Simulation summary

compound  case  method  adhesion energy between the two layers [J/m2]
ScBiSe₂Te  sheet, parallel bilayer, Te-on-Se stacking  PBE+D3(BJ)  0.260
PbCl₂  sheet, parallel bilayer, Cl-on-Pb stacking  rev-vdW-DF2  0.177